Simulation summary

formula; case; method; remark; result
ferroelectric orthorhombic HfO₂; F(O)-Ti(Hf), energetically preferred configuration in each charge state; DD-r²SCAN; "the supercell may bias an open shell's anisotropy; not checked against measurements"; "P_min (q = 0), lowest principal value of the elastic dipole tensor Pij (P > 0 for expansion) -4.6 eV; intermediate eigenvalue of the elastic dipole tensor in charge state 0 (positive for lattice expansion) -1.4 eV; largest principal value of the elastic dipole tensor in charge state 0 (positive for lattice expansion) 0.3 eV"
amorphous Al2O3 on amorphous In3GaZn2O8; "O vacancy with added H (charge +3; 2.2 Å into the amorphous In3GaZn2O8 from the interface; nearest its centre are H at 0.0 Å, O at 1.0 Å and O at 1.9 Å) in a stack"; PBEsol on HSE06 geometries; "atoms' shifts narrowly missed their lab check; one small model of the interface; includes a wider rearrangement of the stack; atoms move off their sites; the passivant doesn't stay bonded at the defect"; "defect-induced initial-state Al 2p core-level shift for one atom 2.5 Å from the defect center 1.22 eV; defect-induced initial-state Ga 2p core-level shift for one atom 2.7 Å from the defect center 0.65 eV; defect-induced initial-state O 1s core-level shift for one atom 2.8 Å from the defect center 1.33 eV; defect-induced initial-state In 3d core-level shift for one atom 2.9 Å from the defect center 1.34 eV; defect-induced initial-state Zn 2p core-level shift for one atom 3.1 Å from the defect center 0.58 eV; defect-induced initial-state O 1s core-level shift for one atom 3.2 Å from the defect center 1.37 eV"
amorphous In-Ga-Zn oxide (In:Ga:Zn = 4:1:1); "In atom (neighbours O at 2.05, 2.11, 2.14, 2.23 and 2.26 Å; nearest metal In at 3.14 Å; 2.35 Å from the defect) at an O vacancy (charge +1; the missing O was bonded to 4 In; nearest metals In at 2.2 Å, In at 2.2 Å, In at 2.3 Å, In at 2.7 Å and In at 3.8 Å)"; HSE06 on r²SCAN geometries; "a learned potential made the glass; it may ionize in a larger cell; this form is never the stable one in HSE06"; "Ns↑ − Ns↓ in the atom's PAW sphere 0.014 electrons; atomic p spin population (PAW sphere) 0.008 electrons; l = 2 spin population in the atom's PAW augmentation sphere 0.004 electrons"
Zn4 cluster on Ru(0001); lowest-energy geometry found, no chemical reaction with the support; DFT-PBEsol; "the same calculation in r2SCAN+rVV10 missed its lab check; a larger cell may hold a lower, longer shape"; "energy gain per atom on clustering of isolated adatoms (positive if clustering is favourable) 0.06 eV; adatom detachment energy (one atom, final state an isolated adatom) 0.07 eV; E/atom above the bulk metal -0.45 eV; energy released per atom on forming the adsorbed cluster from free gas-phase atoms (positive if exothermic) 2.04 eV; fragmentation energy, N → 2 + 2 atoms, both fragments adsorbed 0.22 eV"
otherwise H-saturated 4H-SiC(000-1); reaction C3H8(g) → CH(CH3)2* + H* (dissociative adsorption) at two neighbouring top atoms (bare C and bare C), lateral cell area of 0.98 nm²; transition-state theory on r²SCAN+rVV10; "this method missed its lab check on barriers; a lower path may exist; a spin crossing wasn't calculated"; "log10 of the gas-surface reaction rate in s⁻¹ per free site at a reactant gas pressure of 1 Torr and 1100 °C 2.3; log10 of the gas-surface reaction rate in s⁻¹ per free site at a reactant gas pressure of 1 Torr and 1350 °C 2.5; log10 of the gas-surface reaction rate in s⁻¹ per free site at a reactant gas pressure of 1 Torr and 1600 °C 2.6"
low-density a-InGaZnO₄ model with ρ = 4.75 g·cm⁻³; "In atom (bonded to 5 O; 3.80 Å from the defect) at an O vacancy holding one H (charge +1; as H on metal; the missing O was bonded to 1 In, 2 Ga and 1 Zn; nearest metals Ga at 1.9 Å, Ga at 2.2 Å, In at 2.3 Å, Zn at 2.5 Å and Ga at 3.0 Å)"; DFT-r2SCAN; "not checked against measurements; a learned potential made the glass; without the cell's charged background, about 0.2 eV higher per unit of positive charge; with the core hole its sign may differ"; "In 1s XPS binding energy shift (initial-state approximation) referenced to the mean of all In sites in the defect-free film 0.30 eV; In 1s BE shift (initial state only, same atom, defective minus pristine) 0.13 eV"
(101)-oriented alpha-cristobalite SiO₂ with 4.9 Q3 Si-OH surface sites per nm²; band of the antisymmetric In-C stretch of CH3 bonded to In (one mode per cell) at the reacting site after the step O-H* + InMe3 → O-InMe2* + CH4, A_cell = 1.6 nm²; rev-vdW-DF2; the product may have lower forms; average bond length for the stretching mode 2.149 Å
aqueous hydrolysis of the silicon–nitrogen bond by H2O in silicon nitride modeled as the Si(NH₂)₂F-NHSiH₃ cluster; 1 further explicit water, in pure water, associative path; PBE0-D3(BJ)/SMD//B3LYP-D4; this method missed its lab check; ΔG of the product complex vs. separated reactants (25 °C) -51.7 kJ mol⁻¹